First-principles data

An O atom (bonded to 3 In; 2.87 Å from the defect) at an O vacancy (charge 0; the missing O was bonded to 1 In and 2 Zn; nearest metals Zn at 1.7 Å, Zn at 1.7 Å, In at 2.5 Å, Ga at 3.6 Å and Zn at 3.6 Å) in a-InGaZnO₄ cooled at a rate of 270 × 10¹² K/s was studied in LAK on r2SCAN geometries (remark: such values missed their lab check; a learned potential made the glass), where its quadrupole coupling C_Q of ¹⁷O equals 4.96 MHz. Within RPBE, the Σ7 (321)[-111] symmetric tilt grain boundary in CsCl-type IrAl (remark: not checked against measurements) is found to have a work of separation of 2.91 J/m². Within r2SCAN+rVV10, the reaction N-H* + Hf(NEtMe)4 → N-Hf(NEtMe)3* + HNEtMe (Hf(NEtMe)4 = tetrakis(ethylmethylamido)hafnium) on amorphous Si3N4 with 4.3 NH2 and 4.3 NH per nm² (2.33 nm² cell) (remark: this method missed its lab check on barriers; its edge-sharing tetrahedra may be unusually reactive; one patch of a glass that a learned potential made; the slab has a lower form) is found to have an activation barrier (from the adsorbed state) of 0.48 eV and a transition-state energy (relative to the separated reactants) of -0.77 eV. The recoil ejection of H from the surface of hydrogen-terminated silicon (100)-(2×1) with singly capped dimer atoms, modified by adding 2.5 × 10¹⁴ cm⁻² of HCl (H knocked outward at 0° to the surface normal, starting 0.32 Å below the highest atom, 1 H-Si bond to the substrate, 1.18 nm² supercell at 0 K) was studied in PBEsol on r2SCAN geometries (remark: the same calculation in r2SCAN missed its lab check on differences between elements' cohesive energies), where its frozen-atom removal energy (to take neutral H far away with every atom frozen) equals 3.70 eV. a slab model of the monoclinic HfO₂ (1̄11) surface (P21/c, free-standing, 6 cation layers) (bare surfaces) was studied in PBEsol on r2SCAN+rVV10 geometries (remark: not checked against measurements), where its surface energy (mean of both faces) equals 1.18 J/m2, its energy relative to the bulk monoclinic (P21/c) phase equals 266.8 meV per cation and its magnitude of the difference between its faces' vacuum levels equals 0.00 eV. A Mo atom (in Cl4Mo; bonded to 4 Cl, and to N of the surface) of the adsorbed product of the step MoCl5 → MoCl4* + Cl* on clean TiN(100) (adsorbed at a surface density of 0.86 × 10¹⁴ per cm²) was studied in r2SCAN ΔSCF on r2SCAN+rVV10 geometries (remark: not checked against measurements; the product may have lower forms; about the mean of a spin-split line; less sure for a transition metal in a compound), where its core-level Mo 3d5/2 binding-energy shift (relative to Mo bonded to 6 C in gaseous hexacarbonylmolybdenum, after adding the adsorbate-free surface's work function) equals -3.89 eV, its initial-state part of the Mo 3d5/2 shift (relative to Mo bonded to 6 C in gaseous hexacarbonylmolybdenum, after adding the adsorbate-free surface's work function) equals -0.58 eV and its final-state (screening) part of the Mo 3d5/2 shift (relative to Mo bonded to 6 C in gaseous hexacarbonylmolybdenum, after adding the adsorbate-free surface's work function) equals -3.31 eV. Within DFT-PBEsol, perovskite-type SrTiO₃ ((111)-oriented film under -3% biaxial strain, space group C2/m) (remark: not checked against measurements) is found to have a strain energy relative to the stress-free cell of 116.0 meV per formula unit and a mean in-plane stress (positive if tensile) of -11.3 GPa. The etch step (*O)SiF3 + CF4(g) → *OCF3 + SiF4(g) (CF4 breaking the last Si-O back bond; once the site has reacted with 2 HF) on α-cristobalite SiO2(101) with 4.9 single silanols per nm² (1.63 nm² cell) was studied in r2SCAN+rVV10 (remark: charges from the smooth valence density), where its Bader charge of the reacting Si atom at the transition state equals 3.32 e, its Bader charge of the reacting O atom at the transition state equals -1.57 e, its Bader charge of the reacting C atom at the transition state equals 2.64 e and its Bader charge of the reacting F atom at the transition state equals -0.83 e. Within r2SCAN+rVV10, the 180° wall between polar domains on the (314̄0) plane of wurtzite ZnO (IDB*, kink density 1 per 3.5 cells, wall displacement via kink migration, εxx = εyy = +4% with z along the polar axis) (remark: this method missed its lab check) is found to have an expansion across the wall of 5 pm. HI adsorbed on Si-terminated t-MoSi₂(112) was studied in r2SCAN+rVV10//rev-vdW-DF2 (remark: the same calculation in rev-vdW-DF2 missed its lab check on binding energies; some starts fell apart, so it may be short-lived), where its harmonic free energy of adsorption at 10 Pa (200 °C) equals 0.71 eV, its harmonic free energy of adsorption at 10 Pa (300 °C) equals 0.91 eV and its harmonic free energy of adsorption at 10 Pa (400 °C) equals 1.12 eV. Within ωB97M-V/C-PCM//B3LYP-D4, the aq. reaction producing SiF(OH)₂(CH₂CH₂CH₂NH₂) + SiH₃(OH) from HF + Si(OH)₂(OSiH₃)(CH₂CH₂CH₂NH₂) (un-ionized molecules at 1 M in pure water, without explicit solvation) (remark: checked against only a few measurements) is found to have a Gibbs energy of reaction at 25 °C of -14.1 kJ/mol. the RuO/Ru(101̄5) adsorption system was studied in r2SCAN+rVV10//rev-vdW-DF2 (remark: the same calculation in rev-vdW-DF2 missed its lab check), where its formation energy (against Ru(s), H2O(g) and H2(g)) equals -0.39 eV. The reaction O-[C3H9Si]* + MoCp2H2 → O-MoH(C5H5)2* + [C3H9Si]H (MoCp2H2 = bis(cyclopentadienyl)dihydridomolybdenum) at a full inhibitor layer of (dimethylamino)trimethylsilane (bound by SiMe3(NMe2) + H* → SiC3H9* + C2H7N; 2.7 per nm²), less one molecule per cell, on a-Al₂O₃ with an OH site density of 7.2 sites/nm² (1.11 nm² periodic slab, gas held at 10 Pa) was studied in transition-state theory on HSE06-D3(BJ)//r2SCAN+rVV10 (remark: not checked against measurements; from a constrained structure, not a true saddle; one patch of a glass that a learned potential made; the slab has a lower form; with estimated vibrations), where its log10 of the net rate per site in s⁻¹, ignoring competing reactions (150 °C) equals -32.4, its log10 of the net rate per site in s⁻¹, ignoring competing reactions (250 °C) equals -26.4 and its log10 of the net rate per site in s⁻¹, ignoring competing reactions (350 °C) equals -22.3. Within DFT-r2SCAN, the recoil ejection of Cl from the surface of Si₀.₅Ge₀.₅(100)-(2×1):Cl surface with one Cl bonded to each dimer atom (kick 25° from the outward normal at a random open azimuth to the Cl atom, which has 1 Cl-Ge bond to the surface and is outermost, 1.22 nm² cell at 0 K) (remark: not checked against measurements) is found to have a frozen-atom removal energy (to take neutral Cl far away with every atom frozen) of 3.55 eV. An O atom (bonded to 1 In and 2 Ga; 2.95 Å from the defect) at interstitial H (charge -1; as a hydroxyl; nearest metals Ga at 2.5 Å, Ga at 2.5 Å, Ga at 2.7 Å, Ga at 3.0 Å and Ga at 3.1 Å) in amorphous In-Ga oxide (In:Ga = 1:5) was studied in DFT-r2SCAN (remark: such values missed their lab check; a learned potential made the glass; metals trap two of the electrons, and in HSE06 such forms are almost never as stable as charge +1; includes a lasting rearrangement of the glass), where its quadrupole coupling C_Q of ¹⁷O equals 4.93 MHz and its field-gradient asymmetry η equals 0.63. the gas-phase reaction GeF2Cl2 → GeFCl2 + F was studied in r2SCAN-D4//PBE0-D3(BJ), where its bond dissociation enthalpy at 298 K equals 494.8 kJ/mol.